Within PBEsol on HSE06 geometries, technetium at the gallium position in GaN (charge +2, spin 1, about C3v symmetry, nucleus: N with 1 Tc at 1.92 Å and 3 Ga at 2.03 Å, 1.92 Å from the atom with the most spin) is found to have a ¹⁴N Fermi contact hyperfine constant of -0.78 MHz, a ¹⁴N anisotropic hyperfine constant b (A∥ = a + 2b) of -1.53 MHz, a ¹⁴N nuclear quadrupole coupling constant of 0.41 MHz and a ∫(ρ↑ − ρ↓) dV over the atom's Voronoi cell of 0.113 electrons. Within G0W0@ωB97X-D3(BJ)//ωB97X-D3(BJ), gaseous Rh(hfac) (name: (hexafluoroacetylacetonato)rhodium) (remark: not checked against measurements; a ground state's spin is unsure) is found to have a binding energy of the occupied level numbered 31 from the HOMO, degenerate sets counted once of 38.2 eV and a binding energy of the occupied level numbered 32 from the HOMO, degenerate sets counted once of 40.9 eV. Within r2SCAN ΔSCF on r2SCAN+rVV10 geometries, a surface Hf atom (bonded to 6 O, and to F of the adsorbate; 1.3 Å below the adsorbate-free surface's top heavy atom) beside reacted CF2 (split into CF (on Hf and O) and F (on Hf)) on bare m-HfO₂(1̄11) surface (0.76 nm⁻² coverage) (remark: its lab check passed, but had no case like this; other products may be lower; less sure for a transition metal in a compound) is found to have a ΔBE(Hf 4f7/2) vs. the substrate peak of -0.12 eV, a Hf 4f7/2 core-level shift excluding final-state screening, relative to the same line of the substrate of -0.36 eV and a Hf 4f7/2 final-state shift vs. the substrate line of 0.24 eV. Within HSE06-D3(BJ)//r2SCAN+rVV10, the etch step (*O)3Si(OH) + HF(g) + NH3(g) → (*O)3SiF + H2O(g) + NH3(g) (HF replacing OH, with NH3 as the proton's relay) on amorphous SiO2 with 4.1 OH per nm² (at a site where one Si atom starts bonded to O at 1.59, O at 1.61, O at 1.64, O at 1.65 Å, 1.45 nm² cell) (remark: not checked against measurements; a proton is already shared or passed in the adsorbed state; one patch of a glass that a learned potential made; one site of one small amorphous model; the surface is metastable, as it has a lower form) is found to have a pre-reaction coadsorption energy of both molecules, negative when bound of -1.75 eV. Within RPBE on rescaled r2SCAN geometries, a C interstitial defect (Cᵢ) in cubic Mo₃Al [Pm3̄n] (C incorporated from CH₄ with loss of H₂, at its preferred site coordinated to 4 Mo and 2 Al) (remark: not checked against measurements) is found to have an energy of solution ΔE_sol (ZPE not included) of 3.82 eV and an energy of dissolution (r2SCAN ZPVE included) of 3.28 eV. the reaction SiCl₂N(C(CH₃)(NCH₃))(CH₃)* → SiClN(C(CH₃)(NCH₃))(CH₃)* + Cl* on Ni/Si-terminated NiSi(010) (axes b < a < c) was studied in harmonic transition-state theory on optB88-vdW//rev-vdW-DF2 (remark: the same calculation in rev-vdW-DF2 missed its lab check on barriers), where its base-10 logarithm of the forward reaction rate constant in s⁻¹ at 200 °C equals 11.4, its base-10 logarithm of the forward reaction rate constant in s⁻¹ at 300 °C equals 11.7, its base-10 logarithm of the forward reaction rate constant in s⁻¹ at 400 °C equals 11.8 and its log10 of the reverse rate coefficient in s⁻¹ per surface site at 300 °C, for unit coverages of the reacting species equals 8.0. Within rev-vdW-DF2//r2SCAN+rVV10, the reaction W(CO)6 → W(CO)5* + CO* (dissociative adsorption) on clean TiN(100) (slab model with a 1.16 nm² lateral cell) (remark: r2SCAN+rVV10 missed its lab check on barriers; a higher saddle may lie on the way; its electronic state is in doubt; the saddle covers only a later part of the step; the saddle may be that of another motion) is found to have an activation energy from the start of the reaction path of 0.05 eV, an ETS − E(separated reactants) of -1.22 eV and a max(Ej − Ei) over all states i and later states j of the reaction path of 0.05 eV. Within RPBE, a-Al₂O₃/a-SiO₂ interface with a nearby oxygen vacancy (2.1 Å into the amorphous Al2O3 from interface 1, total charge 0, reaction: the O vacancy + H2 → 2 H on its cations) (remark: one path at one site in one model; not checked against measurements) is found to have a ΔE = E_final − E_initial of -1.34 eV. Within DFT (r2SCAN), a Si–O defect pair (Si_C–Oᵢ) in 4H-SiC (quasi-cubic (k) C site, total magnetic moment 0 μB for q = +2 and 1 μB for q = +1, metastable configuration for q = +2) (remark: one charge is never the lowest (negative U); this method missed its lab check) is found to have a (+/2+) level relative to the valence band maximum of 0.98 eV and a (+/2+) level's depth below the conduction band minimum of 1.63 eV. An O atom (neighbours Ga at 1.82 Å (which has 3 O), Ga at 1.82 Å (4 O), Zn at 2.17 Å (4 O); 2.9 Å from the defect) at an O vacancy with one H 2.3 Å away (charge 0; as H on metal; the missing O was bonded to 3 Ga; the metals nearest to the vacant site are Ga at 1.8 Å, Ga at 2.0 Å, Ga at 2.2 Å, Ga at 3.1 Å and Zn at 3.4 Å) in a-Ga-Zn-O (cation ratio Ga:Zn = 5:1) was studied in HSE06 on r2SCAN geometries (remark: not checked against measurements; a learned potential made the glass; this form is never the stable one in HSE06), where its ¹⁷O a_iso equals -35.1 MHz, its principal ¹⁷O HFCC (smallest in magnitude) equals -23.4 MHz, its ¹⁷O hyperfine principal value (intermediate in magnitude) equals -24.3 MHz and its ¹⁷O HFC tensor principal value of greatest magnitude equals -57.6 MHz. the reaction IrCl(CO)3* → Ir(CO)3* + Cl* on Si-terminated IrSi(011) (axes b < a < c) precovered with 3.8 N(CH3)2 per nm² (slab area 1.57 × 10⁻¹⁴ cm² per cell) was studied in harmonic transition-state theory on rev-vdW-DF2 (remark: this method missed its lab check on clean surfaces' barriers; any barrier to entering the layer is left out; may be too fast, as any rise to the separated fragments isn't counted), where its log₁₀ of the reaction probability per gas-surface collision at 300 °C, without blocking by the layer equals 0.0. gaseous [MgF2]2 (name: magnesium difluoride dimer) was studied in binary-encounter-Bethe (BEB) theory on G0W0 levels//ωB97X-D3(BJ) (remark: this method missed its lab check), where its maximum total ionisation cross section by electron impact equals 8.62 Å². Nb/1H-MoTe₂ monolayer with one upper-face Te monovacancy (one Nb atom, no substrate) was studied in RPBE on r2SCAN+rVV10 geometries (remark: the same calculation in r2SCAN+rVV10 missed its lab check), where its binding energy at the most stable site, relative to the free atom (positive = bound) equals 5.44 eV and its most favourable site energy, adatom on the perfect sheet taken as zero equals -3.74 eV. Within HISS, interstitial H in amorphous In-Sn-Zn oxide (In:Sn:Zn = 4:1:1) (150-atom sample no. 3, Fermi level at the conduction band minimum, against ½H2) (remark: a learned potential made the glass; not checked against measurements; includes a lasting rearrangement of the glass) is found to have a ΔEf of OH adjacent to two trapped electrons at its lowest-energy site (q = -1) of 0.01 eV. Si–H bond scission by HF(aq) in the SiH(SiH₃)(OH)–H cluster model of Si (explicit solvation by 3 further H2O, 1 mol dm⁻³ etchant, by an associative mechanism) was studied in LC-ωPBE-D3(BJ)/SMD//B3LYP-D4 (remark: this method missed its lab check), where its Gibbs free energy of activation ΔG‡ at 25 °C for the greatest climb from the reactants or any previously reached minimum equals 66.5 kJ/mol and its log10(k_Eyring/s⁻¹) per bond at 25 °C with 1 mol/L etchant equals 1.1. Within r2SCAN-D4/SMD//B3LYP-D4, the aqueous cleavage of the Si-Si bond of Si(OH)3-SiH2PH2 (a cluster model of phosphorus-doped silicon) by water (associative reaction in pure water with 3 more waters included explicitly) (remark: this method missed its lab check; the change with temperature is unreliable) is found to have a lg(k/s⁻¹) per bond from Eyring theory in pure H2O at 80 °C of -1.6 and a lg(k/s⁻¹) per bond from Eyring theory in pure H2O at 160 °C of -0.6. A Zn atom (bonded to 3 O and 1 H; to 4 O without the defect; 1.68 Å from the defect) at an O vacancy holding one H (charge +1; as H on metal; the missing O was bonded to 4 Zn; nearest metals Zn at 2.0 Å, Zn at 2.0 Å, Zn at 2.9 Å, Zn at 2.9 Å and Zn at 3.3 Å) in amorphous InGaZnO_x (In/Ga/Zn molar ratio 1/3/6) was studied in HSE06 on r2SCAN geometries (remark: such values missed their lab check; a learned potential made the glass), where its ⁶⁷Zn quadrupole coupling constant (C_Q) equals 20.1 MHz. near-interface Ga_In plus H in an a-HfO₂/a-In₂O₃ stack (depth in a-In₂O₃ = 3.1 Å, relative to interface 1) was studied in TASK (remark: one site in one model; a metastable level in HSE06; the glass itself may hold the carrier; involves a charge at which the stack's own anions bond to each other; the same calculation in HSE06 missed its lab check), where its Et − Ev (+3/+2), a-In₂O₃ equals 1.03 eV. Within DD-RSH-CAM, interstitial Mn in Al7BN8 [Cm] (an ordered alloy) (remark: a lower state may be missing; less sure for a partly filled d or f shell; the carriers may be the host's own; a charge may not be stable; this method missed its lab check) is found to have a (3−/−) level relative to the valence band maximum of 5.57 eV and a (3−/−) level's depth below the conduction band minimum of 0.33 eV. The band of the symmetric N-H stretch of weakly hydrogen-bonded NH2 bonded to Hf and Si (one mode per cell) at the reacting site before the step N-HfCl2(NH2)* + NH3 → N-HfCl(NH2)2* + HCl (earlier: HfCl4 binds at N-H and loses Cl as HCl, then NH3 replaces the grafted group's Cl with NH2, releasing HCl) on β-Si3N4(0001) with 6.0 NH2 and 6.0 NH per nm² (1.5 nm² cell) was studied in DFT (PBEsol), where its average length of the stretching bonds equals 1.024 angstrom. Within ωB97M-V//ωB97X-D3(BJ), the gas-phase dissociation Co(CO)2(NO)(NH3)⁻ (in loosely held pieces) → Co(CO)2(NH3) + NO⁻ (remark: not checked against measurements; unsure, as CCSD(T) disagrees; spin-contaminated) is found to have a dissociation energy at 0 K of 2.52 eV. Within r2SCAN+rVV10, a single V adatom supported on a WS₂ monolayer sheet (remark: this method missed its lab check on metal adatoms) is found to have an E_ads (vs. isolated atom, negative = bound) of -1.929 eV. pristine rutile GeO₂(110) after adsorption of 1.9 HCl/nm² (periodic surface cell, 1.07 nm² in area) was studied in r2SCAN+rVV10 (remark: from a provisional projection; sensitive to the slab's thickness), where its avg. ICOHP (Ge–O back bonds, intact), before modification, surface Ge binding 1 added Cl equals -6.25 eV and its final-state average ICOHP of the unbroken back bonds to O of surface Ge atoms having 1 added Cl neighbours equals -5.32 eV. The band of the symmetric Si-C stretch of CH3 bonded to Si (mixed with the symmetric Si-O stretch of O bonded to two Si; one mode per cell) at the reacting site after the step O-H* + SiMe3(NMe2) → O-SiMe3* + HNMe2 on Si(111) with each topmost Si atom capped by a single OH group (computational cell 1.2 nm² in area) was studied in rev-vdW-DF2 (remark: not checked against measurements; an idealized termination; the product may have lower forms), where its IR intensity per cell with the field normal to the surface equals 1.7 km/mol.